{"compound": "trigonal CrRuAl3", "space_group": "P3m1", "method": "r2SCAN meta-GGA", "volume [Å^3/atom]": 16.2}
{"compound": "SrRh5As2", "space_group": "Immm", "method": "r2SCAN meta-GGA", "volume [Å^3/atom]": 16.8}
{"compound": "orthorhombic La3Y2Si5", "space_group": "Amm2", "method": "r2SCAN meta-GGA", "volume [Å^3/atom]": 24.4}
{"compound": "HfNi4As4", "space_group": "Pm", "method": "r2SCAN+rVV10", "volume [Å^3/atom]": 14.4}
{"compound": "monoclinic Sn3Se5", "space_group": "C2/m", "method": "r2SCAN+rVV10", "volume [Å^3/atom]": 26.8}
{"compound": "monoclinic copper zirconate (CuZrO3)", "space_group": "P21/m", "method": "r2SCAN meta-GGA", "volume [Å^3/atom]": 11.2}
{"compound": "monoclinic FeSi2O6", "space_group": "C2", "method": "r2SCAN+U", "volume [Å^3/atom]": 13.5}
{"compound": "cubic TiW3N4", "space_group": "Pm-3m", "method": "r2SCAN meta-GGA", "volume [Å^3/atom]": 10.0}
{"compound": "monoclinic LaVS4", "space_group": "P21/c", "method": "r2SCAN+rVV10", "volume [Å^3/atom]": 23.6}
{"compound": "triclinic Ga2RuO5", "space_group": "P-1", "method": "r2SCAN meta-GGA", "volume [Å^3/atom]": 11.1}
{"compound": "orthorhombic KMn2F7", "space_group": "Cmce", "method": "r2SCAN+U", "volume [Å^3/atom]": 12.5}
{"compound": "tetragonal Co3Ni2Pd2Cu5", "space_group": "P4/nmm", "method": "r2SCAN meta-GGA", "volume [Å^3/atom]": 11.7}